According to r2SCAN, CsKCeI₅Br (space group #8) (2 + 2 superlattice) has a mean Cs–neighbor distance (12 nearest neighbors) of 4.181 Å and a mean K–neighbor distance (12 nearest neighbors) of 4.171 Å.